Simulation summary

- triclinic Ba3CaW2O6F8 in #1: r²SCAN0 calculated Eg 6.4 eV
- monoclinic La3Cu2Sn4 in #12: HSE06 calculated Eg 0.0 eV
- monoclinic RbVP2O8 in #12: r²SCAN0 calculated Eg 3.3 eV
- orthorhombic yttrium scandate in #62, uniaxial strain ∥ [100]: +1.5%, transverse dimensions constant: DD-PBE0 calculated Eg 6.5 eV; vs expt.: YScO3 (amorphous): band gap 6.0 eV (film)